DFT results

Al1 Pd2 Pt1 (Fmmm, No. 69), ε_[100] = -1%, uniaxial / DFT-PBEsol / mean atomic volume: 14.4 Å³ per atom
germanium tetrafluoride (GeF4) (C2/c, No. 15), (010)-plane biaxial strain: +2% / r2SCAN+D3(BJ) / ΔE vs. the undeformed cell: 0.822 meV atom⁻¹ / half-trace of the in-plane stress tensor (compression negative): 0.443 GPa
Rh2SiAs (Pmc21) / MACE-MPA-0 (machine-learned potential) / lowest optical-branch frequency at the BZ center (negative for an imaginary mode): 77.15 cm^-1
Pt3 S1 Se7 Zr1 (Cm, No. 8) / SCAN+rVV10 / calculated minimum direct band gap: 0.671 eV
Ga1 Pt2 Pu2 (P4/mbm, No. 127) / PET-OMat-S (machine-learned potential) (remark: not the ground state) / ΔEf: -0.80 eV/atom
Cu2 O3 S1 (P21/c, No. 14), (010)-plane biaxial strain: +0.8% / DFT-PBEsol / median of the optical transition energies: 5.396 eV / ΔE vs. the undeformed cell: 0.371 meV atom⁻¹ / half-trace of the in-plane stress tensor (compression negative): 0.906 GPa
Mn1 Ti1 W2 (P4/nmm, No. 129), (001)-plane biaxial strain: +2.4% / DFT-PBEsol / electronic density of states near the Fermi level (within about 0.2 eV): 0.566 states/eV per atom / ΔE vs. the undeformed cell: 22.48 meV atom⁻¹ / half-trace of the in-plane stress tensor (compression negative): 10.34 GPa
Br6 Cs1 K1 U1 (F-43m, No. 216) / PET-OMat-S (machine-learned potential) / ΔEf: -1.73 eV/atom